Calculated properties

Compound, Space group, Case, Method, Remark, Result
Rb2TeCl4Br2, I4/mmm, +1.6% uniaxial strain along [110], r²SCAN, -, calculated bandgap energy 2.4 eV
BaMg₂P₂O₈, #147, "-3% (0001) biaxial strain, out-of-plane dimension fixed", HSE, -, calculated minimum vertical band gap 6.921 eV; energy difference ΔE with respect to the unstrained lattice 16.96 meV per atom; avg. in-plane stress (+ = tension) -5.919 GPa
ordered AlAs₀.₅Sb₀.₅, #39, -, r²SCAN, doubtful, direction-averaged hole mass mh (harmonic mean) 0.364 m_e
Fe2CoGe, F-43m, +2% biaxial strain in the (110) plane, WC, -, DOS within ~0.2 eV of EF 0.486 states/eV per atom; average electron speed at the Fermi level 3.735 10⁵ m/s; spin polarization near the Fermi level 27.51 %; largest on-site spin moment 2.646 μB
C₁₄H₁₄N₄S₄, #2, -, rVV10, -, volume per atom 11 Å³ per atom
CsTlCu2Br4, I222, -, SOGGA, -, formation enthalpy -0.8 eV/atom
YFe2Ge2, I4/mmm, +0.75% biaxial strain in the (001) plane, PBEsol+SOC, -, total magnetic moment per atom 0.2 μ_B/atom
MgLa₃O, #221, -, PET-OMAD-S (machine-learned potential), -, volume per atom 26 Å³ per atom
CsY5S8, C2/m, -, LDA, -, calculated minimum vertical band gap 2.152 eV
Cu₃Ag₆In₂, #12, with the lattice vectors of Au₃Ag₆In₂, HSE12s+SOC, -, calculated bandgap energy 0.0 eV
Al₅P₂BiSb₂, #160, -, GGA-PBEsol, -, formation enthalpy -0.2 eV/atom
Pt₅Ni₃, #119, -, HSE, doubtful: it includes the strain energy of another functional's geometry, formation enthalpy -0.2 eV/atom
Ni3Pt4Cu, P4/mmm, -, GGA-PBEsol, -, theoretical density 16.35 g/cm^3; average nearest-neighbour interatomic distance 2.602 Å; unit-cell edge length a 2.695 Å; lattice parameter c 14.27 Å; avg. NN distance at the Ni site (12 neighbors) 2.631 Å
Ca₄TeSF₄, #65, uniaxially strained by +2.4% along [010], B3PW91, -, calculated bandgap energy 3.7 eV
Zn₂AuGaSe₄, #38, -, vdW-DF-C09, -, volume per atom 25 Å³ per atom
PtGe₃Ni₂Si₃, #38, at a pressure of 12 GPa, LDA, -, calculated bandgap energy 0.0 eV
RePtS₃Se, #156, -, r2SCAN+rVV10, -, volume per atom 19 Å³ per atom
Bi₂GaSbTe₆, #6, -, r2SCAN+rVV10, -, formation enthalpy -0.2 eV/atom
Mg₄Pt₂PdAu, #166, -, SOGGA11, -, volume per atom 16 Å³ per atom
ScVNO, #123, -, r²SCAN, -, total magnetic moment per atom 0.0 μ_B/atom
C₆H₁₀Cl₄N₄Sn, #2, -, RS-DDH, -, calculated minimum vertical band gap 3.711 eV
BaCaLi₂Bi₄, #74, -, vdW-DF2, doubtful: it includes the strain energy of another functional's geometry, formation enthalpy -0.6 eV/atom
MgNa2SiSe4, I-42m, -, mBEEF, -, direction-averaged hole mass mh (harmonic mean) 1.265 m_e
BaAuGa2, Cmcm, on the lattice of BaCuGa2, HSE12s, -, DOS within ~0.2 eV of EF 0.386 states/eV per atom